{"compound": "reaction CH3N* → CH3* + N* on C49-TiSi2(021)", "method": "non-spin-polarized r2SCAN+rVV10//rev-vdW-DF2", "remark": "the same calculation in rev-vdW-DF2 missed its lab check; these minima needn't be the lowest", "forward reaction barrier relative to the local minimum directly before the TS [eV]": 1.425, "reverse barrier from the local minimum just after the transition state [eV]": 2.338}
{"compound": "GaInZnO4", "space_group": "R3m", "system": "Mg-for-Ga substitution, using elemental reference phases for the atomic chemical potentials", "method": "rev-vdW-DF2 with HSE06 band edges", "remark": "not checked against measurements", "defect formation energy with E_F halfway between the VBM and CBM [eV]": -0.35, "most stable charge state with the Fermi level at midgap [e]": -1}
{"compound": "beta-Ga2O3", "space_group": "C2/m", "system": "interstitial F", "method": "r2SCAN", "remark": "the guest may have taken a host atom's site", "Bader charge on F for defect charge state q = +3 [e]": -0.78, "Bader charge on F for defect charge state q = +2 [e]": -0.78, "Bader charge on F for defect charge state q = +1 [e]": -0.79}
{"compound": "Ir(111) with a quarter monolayer of O adsorbed at fcc hollows in a (2×2) pattern", "system": "surface O atom (bonded to Ir, and to C of the adsorbate; 0.7 Å above the adsorbate-free surface's top heavy atom) beside intact adsorbed acetylacetone (enol), adsorbate coverage of 0.98 per nm²", "method": "r2SCAN+rVV10", "remark": "a bond of the surface opens", "interatomic distance between bonded O and Ir atoms [angstrom]": 1.99, "bond length between surface O and adsorbate C [angstrom]": 1.35}
{"compound": "tungsten adatom on a free-standing trigonal-prismatic (2H) WS2 monolayer", "method": "HSE06", "remark": "the same atoms are lower as another defect; not checked against measurements", "formation enthalpy of the neutral defect with respect to bcc W [eV]": 6.71, "defect formation energy in the neutral charge state, W-rich limit [eV]": 6.71, "defect formation energy in the neutral charge state, S-rich limit [eV]": 9.46}
{"compound": "near-interface C dangling bond with three Si back-bonds at SiO2 on both polar faces of 4H-SiC, in model 4", "system": "0.8 Å into the 4H-SiC from interface 2, the C face, (000-1), of 4H-SiC against SiO2, total charge 0, reaction: C• + H2 → C-H + H", "method": "HSE06", "remark": "one path at one site in one model; the reactants have a lower arrangement; this method missed its lab check", "E_a,fwd [eV]": 0.12}
{"compound": "ScAl3", "space_group": "Pm-3m", "system": "free-standing 1.18 nm thick (111) film, 5-atomic-layer slab, ordered Cl adsorption on the top side at a coverage of 3.5 × 10¹⁴ atoms/cm², conduction along [1-21] at 300 K", "method": "r2SCAN", "remark": "not checked against measurements", "G_ball/W (ΔE_F = -0.2 eV) [G₀/nm]": 5.15, "G_ball/W (ΔE_F = -0.1 eV) [G₀/nm]": 3.98, "G_ball/W (ΔE_F = +0.1 eV) [G₀/nm]": 4.31, "G_ball/W (ΔE_F = +0.2 eV) [G₀/nm]": 4.63}
{"compound": "gas-phase dissociation IrCp(C2H4)2 → IrCp(C2H4) + C2H4", "method": "ωB97M-V//ωB97X-D3(BJ)", "remark": "not checked against measurements", "ΔE_diss(0 K) [eV]": 2.12}
{"compound": "Nb(110) with 3.3×10¹⁴ Br/cm² on its terrace", "system": "etch step *NbBr4 + *Br → NbBr5(g) (the Nb is an adatom, and takes Br from the terrace), in-plane supercell area: 1.23 nm2", "method": "rev-vdW-DF2//r2SCAN+rVV10", "remark": "not checked against measurements", "reaction energy to the separated products [eV]": 6.95}
{"compound": "TiN (100), bare", "system": "reaction AlMe3 → AlMe2* + Me* (AlMe3 = trimethylaluminium), 1.16 nm² periodic slab model", "method": "RPBE//r2SCAN+rVV10", "remark": "not checked against measurements", "ΔE_r for forming the adsorbed products from the non-interacting reactants [eV]": 0.66}
{"compound": "wz-AlN:Mg,Zr with 8.33% Mg and 8.33% Zr as percentages of all cation sites", "system": "(0001) film, -3% epitaxial strain, one Al40Mg4Zr4N48 SQS supercell, single-domain state", "method": "r2SCAN+rVV10", "remark": "not checked against measurements", "piezoelectric constant e33 [C/m²]": 1.29, "piezoelectric constant e31 [C/m²]": -0.82, "piezoelectric constant e15 [C/m²]": -0.58, "e31,f [C/m²]": -1.23}
{"compound": "an N vacancy near the interface of Al2O3 on GaN(0001)", "system": "1.5 Å into the GaN from interface 1, the Ga face, (0001), of GaN against Al2O3, at a site bonded to 4 Ga", "method": "TASK", "remark": "one site in one model; the defect moves or rebonds away from this site; includes a wider rearrangement of the stack; the same calculation in HSE06 missed its lab check", "effective U for charge state +1 [eV]": 2.81, "effective U for charge state 0 [eV]": -1.10}
{"compound": "Ge", "system": "substitutional Y", "method": "DD-RSH-CAM", "remark": "this method missed its lab check", "most positive thermodynamically stable charge state [e]": 0.00, "lowest stable charge state [e]": -1}
{"compound": "amorphous indium gallium oxide with an atomic In:Ga ratio of 1:5", "system": "In atom (neighbours O at 2.08, 2.11, 2.18, 2.18 and 2.35 Å; H at 2.00 Å; nearest metal Ga at 3.08 Å; 2.0 Å from the defect) at an O vacancy holding two H (charge +1; as two H on metals; the missing O was bonded to 1 In and 3 Ga; nearest metals Ga at 2.1 Å, Ga at 2.3 Å, In at 2.3 Å, Ga at 2.9 Å and In at 3.6 Å)", "method": "HSE06 on r2SCAN geometries", "remark": "a learned potential made the glass; the structure isn't a minimum in HSE06; this form is never the stable one in HSE06", "s-orbital spin population in the atom's PAW sphere [electrons]": 0.001, "p component of the local spin magnetization in the PAW sphere [electrons]": 0.001, "d-orbital spin population in the atom's PAW sphere [electrons]": 0.001}
{"compound": "HF-promoted aqueous-phase hydrolysis of the Si-O linkage in the Si(OH)2F-OSiH3 cluster representing SiO2", "system": "associative pathway, 3 additional explicit waters, etchant concentration 1 mol/L", "method": "r2SCAN-D4/SMD//B3LYP-D4", "remark": "this method missed its lab check", "free energy of the pre-reaction complex with respect to the isolated reactants at 25 °C [kJ mol⁻¹]": 11.0, "activation free energy ΔG‡ from the isolated reactants to TS1 at 25 °C (H transfer with formation of the Si-O bond) [kJ mol⁻¹]": 58.1, "Gibbs free energy of the first intermediate (adduct) relative to the separated reactants at 25 °C [kJ mol⁻¹]": 48.6, "ΔG(IM2) relative to isolated reactants (adduct, T = 25 °C) [kJ mol⁻¹]": 51.5, "ΔG(TS3, Si–O cleavage) vs. separated reactants at 25 °C [kJ mol⁻¹]": 55.0, "free energy of the product complex with respect to the isolated reactants at 25 °C [kJ mol⁻¹]": 22.1}
{"compound": "Zr(NMe2)4 adsorbed on fluorinated monoclinic ZrO2(-111), with 18.0 F per nm²", "system": "coverage 0.75 per nm², intact", "method": "r2SCAN+rVV10", "remark": "the surface is metastable, as it has a lower form; a bond of the surface opens", "E_def(surface) [eV]": 2.02, "deformation energy of the adsorbate [eV]": 2.01, "interaction energy between the deformed adsorbate and the deformed surface [eV]": -6.76, "nonlocal dispersion contribution to the adsorption energy [eV]": -0.97}